First-principles data

Crystal, Space group, Case, Theory, Remark, Result, lab value
face-centered cubic Ir, -, -, MS-PBEl, -, density of states within about 0.4 eV of the Fermi level 0.918 states/eV per atom, -
WVS₃Se, P3m1, -, HSE06+D3(BJ), -, density of states within about 0.4 eV of the Fermi level 0.077 states/eV per atom; spin polarisation near the Fermi level -17.33 %; largest spin moment on one atom 1.055 μB, -
SnSiGe₂, Amm2, "neutral H in an interstitial position, 32-atom host supercell, chemical potentials taken from the elemental phases", LDA, doubtful: it includes the strain energy of another functional's geometry, formation energy 0.97 eV, -
Ti₄CoZn₃, P4/mmm, "neutral Ti vacancy (next to 4 Co, 6 Ti and 4 Zn), 32-atom host supercell, chemical potentials taken from the elemental phases", r²SCAN+rVV10, "doubtful: a missing or small moment may come from starting with too little spin, or none", formation energy 1.54 eV, -
LaYAgZn, P4mm, "(1 1 0) surface plane, 5.1 Å thick", PBEsol, -, surface energy 1.04 J/m2, -
RhBiS, P213, -, r2SCAN, -, lattice constant a 6.185 Å, "a = 6.138 Å (pyrite-type derivative, 298 K)"
LiInPb2O6, R3, "Sn substituting for In, 1 in 4", PBEsol, -, calculated widest gap near the Fermi level 0.532 eV; calculated gap between filled and empty levels 0.000 eV, -
Nb₂AlC MAX phase, -, "substitutional La impurity at the Nb site, site fraction 1/16", HSE06, -, substitution energy 3.30 eV, -
HgZn₃Se₃Te, P3m1, "substitutional Br impurity at the Te site, site fraction 1/4", MACE-MPA-0 (machine-learned potential), -, substitution energy -1.00 eV, -
Ni₂AuIn, P4/mmm, "substitutional Cu impurity at the Au site, site fraction 1/8", SevenNet-0 (machine-learned potential), doubtful: it relaxed to a cell whose proportions differ from the given one's by over 8%, substitution energy 0.14 eV, -
CuIn₆Bi, P4/mmm, -, GAM, -, volume 26.1 Å³/atom, -
Y₂IrSi₂, C2/m, "(0 1 0) surface plane, 8.3 Å thick", PET-OMAD-S (machine-learned potential), -, surface energy 1.69 J/m2, -
RbKC₂, Pnma, "substitutional Cs impurity at the Rb site, site fraction 1/8", HSE06, -, calculated widest gap near the Fermi level 4.958 eV; calculated gap between filled and empty levels 4.958 eV, -
Ru₃Ir, P3m1, "substitutional Pt impurity at the Ir site (site 2 of 3), dopant: Pt, 11.1%", r2SCAN, "doubtful: the k-mesh, or the interpolation on it, may be too coarse", density of states within about 0.4 eV of the Fermi level 0.816 states/eV per atom, -
IrCu₇, Fm-3m, "neutral Ir vacancy, supercell of 32 atoms", HSE06, -, density of states within about 0.4 eV of the Fermi level 0.309 states/eV per atom, -
SrHN, Cmcm, "(0 0 1) surface plane, 16.3 Å thick", mBEEF, -, electron affinity 1.35 eV, -
A15 V₃Pt, Pm-3n, "substitutional Sb impurity at the Pt site, site fraction 1/8", HSE12s, -, density of states within about 0.4 eV of the Fermi level 0.633 states/eV per atom, -
Y5Te, P4/mmm, "(110) surface, 10.7 Å film", N12, -, density of states within about 0.2 eV of the Fermi level 1.589 states/eV per atom, -
WMo₂ReSe₈, Pm, -, rVV10, -, volume 21.2 Å³/atom, -
Zr₆In₂N, Fm-3m, "(1 1 1) surface plane, 20.6 Å thick", LDA, -, density of states within about 0.2 eV of the Fermi level 1.253 states/eV per atom, -
TaNb3C2, Pmn21, "(100) surface, 7.7 Å film", r2SCAN, -, density of states within about 0.2 eV of the Fermi level 0.608 states/eV per atom, -
MgRh₂Si, Fm-3m, "(1 1 0) surface plane, 10.5 Å thick", r²SCAN+D3(BJ), -, surface energy 1.90 J/m2, -
Ga₂AlAsTe₃, Cm, -, PBEsol, -, volume 28.1 Å³/atom, -
CsBF₄, Pnma, "(0 0 1) surface plane, 11.5 Å thick", r²SCAN+D3(BJ)-ATM+SOC, -, electron affinity 0.58 eV, -
Mg₂CdHgSe₄, P3m1, "substitutional In impurity at the Cd site, site fraction 1/4", HSE06, doubtful: it includes the strain energy of another functional's geometry, substitution energy 0.97 eV, -
AgGaTe2, R3m, "(11-20) surface, 8.9 Å film", HISS+SOC, -, calculated band gap 1.53 eV, "bulk AgGaTe2 (chalcopyrite, I-42d): band gap 1.32 eV (298 K, direct)"
LaNi₂GeSb, P4/nmm, "(1 1 0) surface plane, 6.4 Å thick", r2SCAN, -, mean distance to the nearest neighbour 2.546 Å; distance between the film's outermost nuclei 4.632 Å; shortest distance between two atoms 2.321 Å, -
In₃AlSb₂As₂, Amm2, -, r2SCAN, -, density 5.251 g/cm³; mean distance to the nearest neighbour 2.631 Å; lattice constant a 4.400 Å; lattice constant b 8.838 Å; lattice constant c 12.44 Å; mean distance from Sb to its 4 nearest neighbours 2.761 Å, -
Sc₃Ag₃InSe₈, R-3m, "neutral In antisite on the Sc site, 30-atom host supercell, chemical potentials taken from the elemental phases", r²SCAN+D3(BJ)-ATM, -, formation energy 3.20 eV, -
Rb₅CoTeO₂, P4/mmm, "neutral Rb vacancy (10-fold site), supercell of 36 atoms", PBEsol, -, net spin moment of the cell 9 μB; largest spin moment on one atom 1.788 μB, -
YRh₂B₂C, I4/mmm, "(1 0 0) surface plane, 7.5 Å thick", r2SCAN, -, density of states within about 0.2 eV of the Fermi level 0.296 states/eV per atom, -
NiAu₃, P4/mmm, "neutral C in an interstitial position, Au-rich case, periodic cell with 32 atoms", PET-MAD-S 1.6 (machine-learned potential), -, formation energy 1.02 eV, -